DFT results

Within r²SCAN, sigma-5 (210)[001] symmetric tilt grain boundary in fcc Cu with Sb impurity (area per solute atom of 0.86 nm²) (remark: this method missed its lab check) is found to have a min E_seg vs. substitutional solute in bulk Cu (E_seg < 0: segregation favored) of -0.93 eV.
Within r²SCAN, Ti-segregated Cu(001)/TiN(001) coincidence interface (solute coverage 1 atom per 0.83 nm², 13:9 coincidence cell, 33.7° rotation, TiN strained 1.5% and 1.5%) (remark: not checked against measurements; an idealized interface, with no sites tried inside the TiN) is found to have a min E_seg vs. substitutional solute in bulk Cu (E_seg < 0: segregation favored) of -1.18 eV.
Within r²SCAN, Ta at the coincidence interface of Cu(111) with bcc Ta(110) (substituting on the most open Cu site, one solute atom per 0.78 nm², matched at 14:10 surface cells, rotated by 10.2°, Ta strained by 3.1% and -2.7%) (remark: not checked against measurements; an idealized interface, with no sites tried inside the Ta) is found to have a dopant or impurity segregation energy, bulk Cu substitutional site as zero (negative if trapped) of -0.72 eV.
Ni at the coincidence interface of Cu(111) with Si-terminated 3C-SiC(111) (one solute atom per 0.72 nm², matched at 13:9 surface cells, rotated by 13.9°, SiC strained by -1.4% and -1.4%) was studied in GGA-PBEsol (remark: not checked against measurements; an idealized interface, with no sites tried inside the SiC), where its min E_seg vs. substitutional solute in bulk Cu (E_seg < 0: segregation favored) equals -0.18 eV.
Ti at the coincidence interface of Cu(111) with Ti(0001) (solute coverage 1 atom per 0.66 nm², 4:3 coincidence cell, 30° rotation, Ti strained -0.6% and -0.6%) was studied in r²SCAN (remark: not checked against measurements; an idealized interface, with no sites tried inside the Ti), where its min E_seg vs. substitutional solute in bulk Cu (E_seg < 0: segregation favored) equals -0.11 eV.
Within r²SCAN, Ni at the coincidence interface of Cu(111) with Ta-terminated WC-type TaN(0001) (substituting on the most compressed Cu site, one solute atom per 0.66 nm², matched at 4:3 surface cells, rotated by 30°, TaN strained by -0.6% and -0.6%) (remark: not checked against measurements; an idealized interface, with no sites tried inside the TaN) is found to have a dopant or impurity segregation energy, bulk Cu substitutional site as zero (negative if trapped) of 0.00 eV.
palladium at the coincidence-lattice interface of copper (111) with the (0001) face of β-phase Si3N4 (preferred interstitial site, one solute in every 0.50 nm², 9:1 surface cells coincident, 0° twist, Si3N4 lattice strained by -0.3% and -0.3%) was studied in r²SCAN (remark: not checked against measurements; an idealized interface, with no sites tried inside the Si3N4), where its dopant or impurity segregation energy, bulk Cu substitutional site as zero (negative if trapped) equals 0.92 eV.
Within r²SCAN, Co segregant at the O-terminated Cu(111)/SiO2(0001) coincidence interface (SiO2 as α-quartz) (Cu-site substitutional solute 1.1 Å off the interface plane, 1 solute per 0.66 nm², 4:1 surface-cell ratio, 0° in-plane rotation, SiO2 under 2.8% and 2.8% strain) (remark: not checked against measurements; an idealized interface, with no sites tried inside the SiO2) is found to have a dopant or impurity segregation energy, bulk Cu substitutional site as zero (negative if trapped) of -0.04 eV.
Cl at the Cu(111)/N-terminated wurtzite AlN(000-1) coincidence interface (substituting on the most compressed Cu site, one solute atom per 0.72 nm², matched at 13:9 surface cells, rotated by 13.9°, AlN strained by -2.2% and -2.2%) was studied in r²SCAN (remark: not checked against measurements; an idealized interface, with no sites tried inside the AlN), where its dopant or impurity segregation energy, bulk Cu substitutional site as zero (negative if trapped) equals -1.47 eV.
Mn at the coincidence interface of Cu(111) with Ta-terminated trigonal Ta2N(0001) (one solute atom per 0.72 nm², matched at 13:9 surface cells, rotated by 13.9°, Ta2N strained by -1.2% and -1.2%) was studied in GGA-PBEsol (remark: not checked against measurements; an idealized interface, with no sites tried inside the Ta2N), where its min E_seg vs. substitutional solute in bulk Cu (E_seg < 0: segregation favored) equals -0.07 eV.